[DFT (PBEsol)] Ti-Ta-Ni-Al compound TiTaNi2Al4 [Pmm2], -1% uniaxial strain along [001]: electronic density of states near the Fermi level (within about 0.2 eV) = 0.736 states/eV per atom, strain-induced change in total energy = 0.900 meV/atom, uniaxial stress σ (positive in tension) = -1.840 GPa